HSE06 predicts that a pair made of silicon substituting for zirconium and silicon substituting for zirconium (SiZr–SiZr) in baddeleyite (ZrO2) (charge -1, spin 1/2, about C1 symmetry, nucleus: O with 1 Si at 1.81 Å and 3 Zr at 2.19 to 2.29 Å, 2.21 Å from the atom with the most spin) (remark: this charge is never the stable one) has a smallest-magnitude principal value of the ¹⁷O hyperfine tensor of -0.24 MHz, a ¹⁷O HFC principal value A_ii (second largest in magnitude) of -1.84 MHz, an oxygen-17 hyperfine interaction tensor eigenvalue farthest from zero of -9.56 MHz and a core contribution to the ¹⁷O Fermi contact term of 0.27 MHz.
HSE06 gives a pair made of niobium substituting for hafnium and scandium substituting for hafnium (NbHf–ScHf) in monoclinic HfO2 (P21/c) (charge +1, spin 1/2, about C1 symmetry, nucleus: O with 2 Hf at 2.04 Å and 1 Sc at 2.13 Å, 2.71 Å from the atom with the most spin) a smallest-magnitude principal value of the ¹⁷O hyperfine tensor of 0.94 MHz, a ¹⁷O HFC principal value A_ii (second largest in magnitude) of 1.30 MHz, an oxygen-17 hyperfine interaction tensor eigenvalue farthest from zero of -23.4 MHz and a core contribution to the ¹⁷O Fermi contact term of 6.80 MHz.
HSE06 predicts that a pair made of carbon substituting for oxygen and yttrium substituting for aluminum (CO–YAl) in α-Al2O3 (R-3c) (charge +1, spin 1/2, about C1 symmetry, nucleus: O with 1 C at 1.54 Å and 3 Al at 1.88 to 2.07 Å, 1.54 Å from the atom with the most spin) (remark: a lower, rearranged state exists) has a smallest-magnitude principal value of the ¹⁷O hyperfine tensor of 1.94 MHz, a ¹⁷O HFC principal value A_ii (second largest in magnitude) of 4.73 MHz, an oxygen-17 hyperfine interaction tensor eigenvalue farthest from zero of -18.9 MHz and a core contribution to the ¹⁷O Fermi contact term of 3.71 MHz.
HSE06 gives a pair made of a silicon antisite on the hafnium site and a silicon antisite on the hafnium site (SiHf–SiHf) in hafnon (HfSiO4) (charge +1, spin 1/2, about C1 symmetry, nucleus: O with 1 Si at 1.70 Å and 1 Hf at 2.35 Å, with the most spin) a smallest-magnitude principal value of the ¹⁷O hyperfine tensor of 88.0 MHz, a ¹⁷O HFC principal value A_ii (second largest in magnitude) of 91.2 MHz, an oxygen-17 hyperfine interaction tensor eigenvalue farthest from zero of -302 MHz and a core contribution to the ¹⁷O Fermi contact term of 110 MHz.
HSE06 gives rhodium substituting for hafnium (RhHf) in HfZrO4 (Pc) (polar orthorhombic phase, Hf and Zr in alternate (001) planes, charge 0, spin 1/2, about C1 symmetry, nucleus: O with 1 Rh at 2.07 Å, 2 Zr at 2.13 to 2.25 Å and 1 Hf at 2.35 Å, 2.07 Å from the atom with the most spin) a smallest-magnitude principal value of the ¹⁷O hyperfine tensor of -10.1 MHz, a ¹⁷O HFC principal value A_ii (second largest in magnitude) of -11.2 MHz, an oxygen-17 hyperfine interaction tensor eigenvalue farthest from zero of -59.4 MHz and a core contribution to the ¹⁷O Fermi contact term of 12.6 MHz.
HSE06 gives a pair made of copper substituting for zinc and silicon substituting for zinc (CuZn–SiZn) in ZnO (charge +2, spin 1/2, about C1 symmetry, nucleus: O with 1 Cu at 1.88 Å and 3 Zn at 1.98 to 2.00 Å, 1.88 Å from the atom with the most spin) a smallest-magnitude principal value of the ¹⁷O hyperfine tensor of -1.36 MHz, a ¹⁷O HFC principal value A_ii (second largest in magnitude) of -1.97 MHz, an oxygen-17 hyperfine interaction tensor eigenvalue farthest from zero of -35.1 MHz and a core contribution to the ¹⁷O Fermi contact term of 8.69 MHz.
HSE06 predicts that a pair made of zirconium substituting for yttrium and a vacancy on the oxygen sublattice (ZrY–VO) in cubic Y2O3 (Ia-3) (charge 0, spin 1/2, on the Y site with 6 O at a mean 2.28 Å, about C1 symmetry, nucleus: O with 1 Zr at 2.09 Å and 3 Y at 2.28 to 2.34 Å, 2.09 Å from the atom with the most spin) has a smallest-magnitude principal value of the ¹⁷O hyperfine tensor of 0.96 MHz, a ¹⁷O HFC principal value A_ii (second largest in magnitude) of 1.14 MHz, an oxygen-17 hyperfine interaction tensor eigenvalue farthest from zero of -10.9 MHz and a core contribution to the ¹⁷O Fermi contact term of 2.40 MHz.
HSE06 predicts that a pair made of aluminum substituting for germanium and fluorine substituting for oxygen (AlGe–FO) in α-quartz GeO2 (P3121) (charge -1, spin 1/2, about C1 symmetry, nucleus: O with 2 Ge at 1.72 to 1.79 Å, 1.79 Å from the atom with the most spin) (remark: this charge is never the stable one) has a smallest-magnitude principal value of the ¹⁷O hyperfine tensor of -85.7 MHz, a ¹⁷O HFC principal value A_ii (second largest in magnitude) of -86.3 MHz, an oxygen-17 hyperfine interaction tensor eigenvalue farthest from zero of -116 MHz and a core contribution to the ¹⁷O Fermi contact term of 6.21 MHz.